DFT results

orthorhombic Fe6B2Si (Immm), substitutional osmium on the iron site (10-fold site), 1-in-24 replacement; hybrid DFT (HSE06); near-Fermi-level density of states (DOS, window half-width ≈ 0.4 eV) 0.322 states/eV per atom; spin polarization around the Fermi energy -24.81 %; M_tot per cell 62.1 μB; largest single-site spin moment (m_max) 2.992 μB